Simulation summary

compound & symmetry & case & theory & remark & result & experiment \\
\hline
cubic Ba$_2$CaOsO$_6$ & No. 225 & -1% biaxial strain in the (111) plane & DFT (PBEsol) & not the ground state & a 8.295 Å; density ρ 6.996 g/cm^3; average nearest-neighbor distance ⟨d$_{NN}$⟩ 2.150 Å; minimum first-shell distance around Ba 2.916 Å; longest center-to-vertex distance in the Ba coordination polyhedron 2.987 Å; strain perpendicular to the (111) plane 1.007 % & unstrained Ba2CaOsO6 (double perovskite, Fm-3m): a = 8.319 Å \\
MnFeNi6 & Fm-3m & - & MACE-MPA-0 (machine-learned potential) & - & shear modulus (VRH average) 104.2 GPa; VRH-averaged elastic modulus E 268.3 GPa; stiffness matrix element C11 306.9 GPa; stiffness matrix element C12 162.5 GPa; stiffness matrix element C44 133.2 GPa; VRH Poisson's ratio 0.288 & - \\